Calculated properties

crystal, symmetry, system, functional, remark, result
"OH-covered monoclinic HfO2(-111) (2.3 terminal OH nm⁻², 2.3 bridging OH nm⁻²)", -, "band of the symmetric Mo-O stretch of O bonded to Hf and Mo (one mode per cell) at the reacting site after the step O-H* + O-MoO2Cl* → (O)2MoO2* + HCl (earlier: MoO2Cl2 binds at O-H and loses Cl as HCl), simulation cell of 1.3 nm²", r2SCAN+rVV10, "other bonds also changed, which the equation doesn't show; the product may have lower forms", mean length of the stretching bonds 1.817 Å; Cartesian force constant between the bond's two atoms (along the bond) 26.5 eV/Å²
gaseous Cu(OiPr), -, name: isopropoxocopper, G0W0@ωB97X-D3(BJ)//ωB97X-D3(BJ), not checked against measurements, "binding energy of occupied level 1 (counted from the highest, with levels of like energy grouped) 8.5 eV; binding energy of occupied level 2 (counted from the highest, with levels of like energy grouped) 8.7 eV; binding energy of occupied level 3 (counted from the highest, with levels of like energy grouped) 10.1 eV; binding energy of occupied level 4 (counted from the highest, with levels of like energy grouped) 10.6 eV; binding energy of occupied level 5 (counted from the highest, with levels of like energy grouped) 10.8 eV; binding energy of occupied level 6 (counted from the highest, with levels of like energy grouped) 10.9 eV"
B diffusion into the Al/Co-terminated CoAl(110) surface, -, "B areal density 1.5 nm⁻², initial state: most stable surface site, final state: most stable subsurface site no deeper than 2.15 Å", r2SCAN+rVV10 on rescaled rev-vdW-DF2 geometries, not checked against measurements; the slab may have a lower magnetic state, overall barrier (without zero-point energy) 1.91 eV
the reaction Ru(acac)3* → Ru(acac)2* + acac* on Al-terminated RuAl(100) precovered with 2.5 CH3 per nm², -, "1.61 nm² cell, acac: acetylacetonate", r2SCAN+rVV10//rev-vdW-DF2, the same calculation in rev-vdW-DF2 missed its lab check on clean surfaces' barriers; DFT didn't follow the whole path, activation barrier from the adsorbed reactant 0.17 eV
perovskite SrHfO3 with 1 Bi for Sr and 1 Li for Sr in 8 formula units, -, "lowest arrangement found, stress-free, space group Pm, pseudocubic axes a ≤ b ≤ c", LDA, not checked against measurements, lattice constant a 4.012 Å; lattice constant b 4.020 Å; lattice constant c 4.042 Å; volume per formula unit 65.19 Å³; mean bond angle at the anions that join octahedra 153.5 degrees; largest deviation of a cell angle from 90° 0.8 degrees
the third transition state in the aqueous cleavage of the Si-N bond of Si(NH2)2(OH)-NH2 (a cluster model of silicon nitride) by F⁻, -, "3 further explicit waters, etchant at 1 mol/L, associative path; at this point: H transfer", ωB97M-V/SMD//B3LYP-D4, -, Si-N Wiberg bond order (bond to the leaving group) 0.72; intrinsic atomic orbital charge on the central Si 1.80 e; intrinsic atomic orbital charge on the leaving N -1.02 e
α-cristobalite SiO2(101) with a single-silanol density of 4.9 nm⁻², -, "band of the antisymmetric deformation of CH3 bonded to Si (4 modes per cell) at the reacting site after the step O-H* + SiMe3(OEt) → O-SiMe2(OEt)* + CH4, simulation cell of 1.6 nm²", r2SCAN+rVV10, such values missed their lab check in r2SCAN+rVV10; the product may have lower forms, harmonic wavenumber of the band's lowest mode 1432 cm-1; harmonic wavenumber of the band's highest mode 1447 cm-1
CuBe, Pm-3m, "in tension along [111], other stresses relaxed", RPBE, -, true tensile stress (at 1% tensile strain) 2.63 GPa; true tensile stress (at 2.5% tensile strain) 6.17 GPa; true tensile stress (at 5% tensile strain) 11.0 GPa; true tensile stress (at 7.5% tensile strain) 14.7 GPa; true tensile stress (at 10% tensile strain) 17.6 GPa
zinc-blende boron nitride, -, "boron vacancy, total magnetization (μB): 3 for q = 0, 2 for q = -1", HISS, -, mass-weighted displacement ΔQ between the charge states (0/-1) 0.59 amu^½ Å; largest displacement of an atom between the charge states (0/-1) 0.06 Å
the gas-phase ion-pair formation e⁻ + NbCl5(OMe2) → NbCl4(OMe2)⁺ + Cl⁻ + e⁻, -, -, r2SCAN-D4//ωB97X-D3(BJ), not checked against measurements, thermochemical threshold energy at 0 K 6.62 eV
"bare NiSi(010), in the setting Pnma, whose b is the shortest axis", -, "recoil ejection of Si from the surface, kick along the outward normal to the Si atom, which has 4 Si-Ni and 1 Si-Si bonds to the surface and lies 0.01 Å below the highest atom, 1.13 nm² cell at 0 K, one trajectory after a recoil of 7.208 eV", r2SCAN molecular dynamics, -, force pulling the Si back (at 77.07 fs) 0.94 eV/Å; force pulling the Si back (at 102.76 fs) 0.57 eV/Å; force pulling the Si back (at 135.76 fs) 0.32 eV/Å
"Si–Si bond-breaking reaction of OH⁻ with SiH3-SiH3, a cluster model for silicon, in water", -, "extra explicit waters: 4, etchant: 1 M, mechanism: associative", LC-ωPBE-D3(BJ)/SMD//B3LYP-D4, this method missed its lab check, Gibbs energy of the product complex relative to the separated reactants (25 °C) -70.1 kJ/mol
non-crystalline In-Zn oxide of metal composition In:Zn = 2:1, -, "In atom (bonded to 5 O; 2.82 Å from the defect) at interstitial H (charge -1; as a hydroxyl; nearest metals Zn at 2.4 Å, Zn at 2.6 Å, In at 2.7 Å, In at 2.8 Å and In at 2.8 Å)", r2SCAN, "not checked against measurements; a learned potential made the glass; it may ionize in a larger cell; metals trap two of the electrons, and in HSE06 such forms are almost never as stable as charge +1; without the cell's charged background, about 0.2 eV higher per unit of positive charge; with the core hole its sign may differ", initial-state In 1s binding-energy shift (relative to its element's mean in the defect-free film) 0.17 eV; initial-state In 1s binding-energy shift (relative to the same atom without the defect) 0.07 eV
Al(CH3)2Cl* + ZrI4* → Al(CH3)2ClI* + ZrI3* on the Al-terminated (110) surface of D0₂₃ ZrAl3, -, -, harmonic transition-state theory on optB88-vdW//rev-vdW-DF2, "the same calculation in rev-vdW-DF2 missed its lab check on barriers; only an estimate, as no saddle converged", "log10 of the forward rate constant in s⁻¹ (200 °C, per site at unit coverages) 3.8; log10 of the forward rate constant in s⁻¹ (300 °C, per site at unit coverages) 5.5; log10 of the forward rate constant in s⁻¹ (400 °C, per site at unit coverages) 6.7; log10 of the backward rate constant in s⁻¹ (300 °C, per site at unit coverages) 8.7"
N vacancy near the interface of SiO2 on Si3N4 (model 2), -, "3-coordinated site (all Si) in amorphous Si3N4, 6.3 Å away from interface 2", HSE06, one site in one model; the glass itself may hold the carrier; its rebonding leaves an atom further out short of a bond; this method missed its lab check, transition level above valence band of amorphous Si3N4 (+3/+2) 0.69 eV; transition level below conduction band of amorphous Si3N4 (+3/+2) 3.75 eV; transition level above valence band of amorphous SiO2 (+3/+2) 3.30 eV; transition level below conduction band of amorphous SiO2 (+3/+2) 4.17 eV
isolated Nb atom on substrate-free 1H-WSe2 single layer with two side-by-side through-thickness Se divacancies, -, "initial adsorption site, periodic layer of 77 atoms per supercell", r2SCAN+rVV10, -, highest filled level relative to the vacuum (on the atom's side) -4.78 eV; lowest empty level relative to the vacuum (on the atom's side) -4.28 eV
"MFM capacitor at V = 0 (film: Pca21 Hf0.5Zr0.5O2 (001), both electrodes: W (110))", -, "8 cation planes thick, ordered alloy, bcc W strained to fit the film, abrupt single-domain model, polarization counted from cubic fluorite, with Mg in place of all the outermost cations and 1 O removed for each outermost cation at its top interface, polarized toward the top interface", LDA on r2SCAN+rVV10 geometries, the same calculation in HSE06 missed its lab check; the film became distorted at an interface, electron barrier (interface that the polarization points away from) 1.31 eV; electron barrier (interface that the polarization points toward) 1.96 eV; hole barrier (interface that the polarization points away from) 2.69 eV; hole barrier (interface that the polarization points toward) 2.04 eV
amorphous Ga2O3, -, "Ga atom (bonded to 4 O; 3.78 Å from the defect) at an O vacancy (charge +2; the missing O was bonded to 2 Ga; nearest metals Ga at 2.5 Å, Ga at 2.9 Å, Ga at 3.2 Å, Ga at 3.4 Å and Ga at 3.6 Å)", r2SCAN, "not checked against measurements; a learned potential made the glass; includes a lasting rearrangement of the glass; without the cell's charged background, about 0.2 eV higher per unit of positive charge; with the core hole its sign may differ", initial-state Ga 1s binding-energy shift (relative to its element's mean in the defect-free film) -0.38 eV; initial-state Ga 1s binding-energy shift (relative to the same atom without the defect) -0.07 eV
system of one B atom and a single unsupported 1H-WSe2 sheet without defects, -, placed at its deepest site, r2SCAN+rVV10, a lower site may be missing, distance from the sheet's mid-plane 0.00 Å; Bader charge of B -0.09 e; magnetic moment in the PAW sphere of B 0.06 μB; shortest distance from the guest B to the sheet's W 2.05 Å; largest displacement of an atom of the sheet 0.37 Å; net spin moment 1 μB
non-crystalline In-Ga oxide of metal composition In:Ga = 1:1, -, "O atom (bonded to 1 In and 2 Ga; 2.90 Å from the defect) at an O vacancy with one H 3.7 Å away (charge -1; as H on metal; the missing O was bonded to 1 In and 2 Ga; the metals nearest to the vacant site are In at 1.5 Å, In at 2.0 Å, In at 2.4 Å, In at 3.3 Å and Ga at 3.3 Å)", r2SCAN, "not checked against measurements; a learned potential made the glass; it may ionize in a larger cell; metals trap two of the electrons, and in HSE06 such forms are almost never as stable as charge +1; without the cell's charged background, about 0.2 eV higher per unit of positive charge; with the core hole its sign may differ", initial-state O 1s binding-energy shift (relative to its element's mean in the defect-free film) 0.47 eV; initial-state O 1s binding-energy shift (relative to the same atom without the defect) 0.07 eV
CdSe, F-43m, "in shear on (111) along [11-2], other stresses relaxed", r2SCAN, -, true shear stress (at 42% shear strain) 1.96 GPa; true shear stress (at 45.5% shear strain) 2.01 GPa; true shear stress (at 47.2% shear strain) 1.99 GPa; true shear stress (at 49% shear strain) 1.92 GPa
wurtzite AlN, P63mc, "Ge on Al's site next to O on N's site, charge +1, spin 1/2, about Cs symmetry, nucleus: Al with 1 O at 1.84 Å and 3 N at 1.86 to 1.89 Å, 3.3 Å from the atom with the most spin", r2SCAN on HSE06 geometries, this charge is never the stable one; the isotropic part lacks core polarization, isotropic ²⁷Al hyperfine coupling a -4.30 MHz; axial ²⁷Al hyperfine coupling b (A∥ = a + 2b) 0.53 MHz
sapphire (aluminum oxide), -, "silicon substitutional on aluminum paired with a zinc substitutional on aluminum, charge -1, spin 1/2, about C1 symmetry, nucleus: O with 1 Si at 1.74 Å and 3 Al at 1.89 to 2.08 Å, 1.74 Å from the atom with the most spin", DD-PBE0 on HSE06 geometries, "this charge is never the stable one; the sign means little, as η is near 1", quadrupole coupling eQVzz/h of ¹⁷O -3.03 MHz
a-In–Ga–Zn–O with cation ratio In:Ga:Zn = 5:1:3, -, "O atom (bonded to 2 In and 2 Zn; 3.38 Å from the defect) at an O vacancy (charge 0; the missing O was bonded to 4 In; nearest metals In at 1.8 Å, In at 1.9 Å, In at 1.9 Å, In at 3.6 Å and In at 3.7 Å)", r2SCAN, not checked against measurements; a learned potential made the glass; with the core hole its sign may differ, initial-state O 1s binding-energy shift (relative to its element's mean in the defect-free film) -0.03 eV; initial-state O 1s binding-energy shift (relative to the same atom without the defect) 0.10 eV
"Ir(111) + 1/4 ML O (fcc hollows, 2×2)", -, "band of the C-H stretch of CH2 bonded to two C (the 2nd highest in wavenumber of 3 such; one mode per cell) at the reacting site after the step Ru(EtCp)2 → C14H17Ru* + H* (Ru(EtCp)2 dissociates at a C-H bond of an ethyl's CH3), simulation cell of 1.0 nm²", r2SCAN+rVV10, not checked against measurements; the product may have lower forms, "infrared intensity (per cell, field normal to the surface) 6.2 km/mol"
Mg(OH)(Me-amd) + e⁻ → Mg(OH) + Me-amd⁻ (gas-phase DEA), -, "Me-amd: N,N'-dimethylacetamidinato", ωB97M-V//ωB97X-D3(BJ), not checked against measurements, thermochemical threshold energy at 0 K 2.68 eV
gas-phase dissociative ionization e⁻ + LaEt2(OH) → LaEt2⁺ + OH + 2 e⁻, -, -, ωB97M-V//ωB97X-D3(BJ), not checked against measurements, thermochemical threshold energy at 0 K 10.02 eV
interstitial H in amorphous InGaZnO4 (cooled at 270 K/ps), -, 168-atom sample no. 8, HSE06 (relaxed in HSE06) + transition-state theory with r2SCAN prefactors, "a learned potential made the glass; the activation energy is too high, to judge by measurements", "log10 of the defect's diffusivity in cm²/s (charge +1, at 100 °C) -15.8; log10 of the defect's diffusivity in cm²/s (charge +1, at 200 °C) -12.8"
Zn diffusion along the coincidence interface of Cu(111) with Ti(0001), -, "4:3 coincidence cell, rotation angle 30°, Ti strained by -0.6% and -0.6%", RPBE, the same calculation in r2SCAN missed its lab check; an idealized interface; may depend on the cell's width, migration barrier of the Zn interstitial or interstitialcy (along [-101]) 0.49 eV; migration barrier of the Zn interstitial or interstitialcy (along [1-21]) 0.49 eV
bare W(110), -, "C atom (bonded to 3 H and C; one of 3 alike) of intact adsorbed NEt3, coverage 0.88 per nm²", r2SCAN ΔSCF on r2SCAN+rVV10 geometries, "its lab check passed, but had no case like this; the hole is probably overscreened in this small cell; a charge-transfer final state, so the main line may lie higher", "core-level C 1s binding energy (from the Fermi level, calibrated to one measured line) 285.66 eV"
cubic InAl3P4, "P-43m, cubic", "gold at an interstitial site, chemically ordered alloy, elemental reservoirs (Δμi = 0 for all species)", HSE06, a lower state may be missing; not checked against measurements, formation energy with Fermi level in mid gap 2.27 eV; most stable charge with Fermi level in mid gap 1 e; formation energy with Fermi level at valence band top (charge +1) 1.07 eV; formation energy with Fermi level at valence band top (charge 0) 2.87 eV; formation energy with Fermi level at valence band top (charge -1) 4.96 eV
Zn(C2H5)2(ads) on Pt(111), -, -, RPBE//rev-vdW-DF2, "the same calculation in rev-vdW-DF2 missed its lab check; some starts fell apart, so it may be short-lived", "adsorption energy (negative if bound) -0.33 eV; formation energy (against Zn(s), CH4(g) and H2(g)) 3.44 eV"